Simulation summary

According to PET-OMAD-S (machine-learned potential), Al7 Ga1 P8 [P3m1] has a GH of 40.80 GPa, a Young's modulus (Voigt–Reuss–Hill average) of 104.9 GPa, an elastic constant C11 of 140.9 GPa, an elastic constant C12 of 59.03 GPa, an elastic constant C13 of 42.88 GPa and an elastic constant C33 of 162.4 GPa. According to TASK, Cd4Bi2O [I4/mmm] has a density of electronic states g(E) within roughly 0.2 eV on either side of the Fermi level of 0.197 states/eV per atom.